r2SCAN predicts that C migration by the interstitial mechanism in NbN (P-6m2) (at rest C takes a site of N and pushes that atom out, at the highest saddle for diffusion in three dimensions, C next to 3 Nb and 4 N) has a lower local-mode energy ħω_⊥ of carbon transverse to the path (frozen host) of 83 meV and a ħω of C (stiffer of two modes perpendicular to the path, fixed host) of 122 meV.

r2SCAN gives C migration by the interstitial mechanism in MoN (Pnma) (at rest C takes a site of N and pushes that atom out, at the highest saddle for diffusion within the (100) plane, C next to 2 N) a lower local-mode energy ħω_⊥ of carbon transverse to the path (frozen host) of 78 meV and a ħω of C (stiffer of two modes perpendicular to the path, fixed host) of 105 meV.

r2SCAN gives vacancy-trapped carbon in cubic gold (Fm-3m) (C in 5-fold Au coordination) a ħω_min of the three C normal modes (frozen host) of 55 meV, a C LVM energy (middle of 3 modes, fixed host) of 55 meV and a vibrational quantum hν of C in a rigid host (stiffest of three modes) of 57 meV.